diamond cubic Si [No. 227], Ru_i defect, neutral charge state, spin magnetic moment 2 μB
functional: PBEsol
remark: from a small supercell, whose images affect the defect strongly
on-site force constant of Ru (in any direction): 6.8 eV/Å²